| formula | space group | theory | result |
|---|---|---|---|
| orthorhombic AgMnIn₂Te₄ | No. 42 | r²SCAN+rVV10 | states at Fermi level with spin-orbit coupling 0.25 per eV per atom |
| tetragonal La₂SbTe₃ | No. 129 | r²SCAN+rVV10 | states at Fermi level with spin-orbit coupling 0.17 per eV per atom |
| orthorhombic NiPd₃Te₂ | No. 72 | r2SCAN meta-GGA | states at Fermi level with spin-orbit coupling 0.68 per eV per atom |
| monoclinic Au₈Zn₂Sb | No. 12 | r2SCAN meta-GGA | states at Fermi level with spin-orbit coupling 0.27 per eV per atom |
| monoclinic Ta₂Nb₄Si₃C₃ | No. 15 | r2SCAN meta-GGA | states at Fermi level with spin-orbit coupling 0.30 per eV per atom; cohesive energy with spin-orbit coupling 7.03 eV/atom |
| LaIrGeSi | Cmcm | r2SCAN meta-GGA | states at Fermi level with spin-orbit coupling 0.48 per eV per atom |
| rhombohedral CuSbTe₂ | No. 166 | r²SCAN+rVV10 | states at Fermi level with spin-orbit coupling 0.34 per eV per atom |
| triclinic Pt₂O₃F₂ | No. 2 | r2SCAN meta-GGA | states at Fermi level with spin-orbit coupling 0.16 per eV per atom; cohesive energy with spin-orbit coupling 3.80 eV/atom |
| monoclinic La₅Al₂Sn₅ | No. 12 | r2SCAN meta-GGA | states at Fermi level with spin-orbit coupling 0.44 per eV per atom |
| cubic TlTe₂O₆ | No. 227 | r2SCAN meta-GGA | states at Fermi level with spin-orbit coupling 0.03 per eV per atom |
| monoclinic Mg₈PtGe₂ | No. 12 | r2SCAN meta-GGA | states at Fermi level with spin-orbit coupling 0.21 per eV per atom |
| tetragonal Er₅Ir₄Si₁₀ | No. 127 | r2SCAN meta-GGA | states at Fermi level with spin-orbit coupling 0.36 per eV per atom |
| tetragonal Ti₂CoIr₂PdAl₂ | No. 115 | r2SCAN meta-GGA | states at Fermi level with spin-orbit coupling 0.44 per eV per atom |
| monoclinic IrPdB | No. 11 | r2SCAN meta-GGA | states at Fermi level with spin-orbit coupling 0.33 per eV per atom |
| rhombohedral Sn₂BiAs | No. 166 | r²SCAN+rVV10 | states at Fermi level with spin-orbit coupling 0.40 per eV per atom |
| monoclinic Ta₂NiP | No. 11 | r2SCAN meta-GGA | states at Fermi level with spin-orbit coupling 0.45 per eV per atom; cohesive energy with spin-orbit coupling 6.50 eV/atom |